According to LAK on r2SCAN geometries, an O atom (bonded to 1 In, 1 Ga and 1 Zn; to 2 In, 1 Ga and 1 Zn without the defect; 3.58 Å from the defect) at an O vacancy holding two H (charge +2; as one H on metal and a hydroxyl; the missing O was bonded to 2 Ga and 1 Zn; nearest metals Ga at 1.8 Å, Zn at 1.9 Å, Ga at 2.4 Å, In at 2.8 Å and Zn at 3.6 Å) in InGaZnO4 (amorphous, quench rate = 270 K/ps) (remark: such values missed their lab check; a learned potential made the glass; includes a lasting rearrangement of the glass) has an electric quadrupole coupling constant C_Q of the O-17 nucleus of 4.04 MHz.